We ran PBEsol on In2AlBP4 (Cm) and found that its calculated band gap is 0.20 eV.

When Ba2ZrPbO6 (P4/mmm) is calculated with PBE (remark: doubtful), the hole mass (harmonic mean over directions) is 1.379 m_e.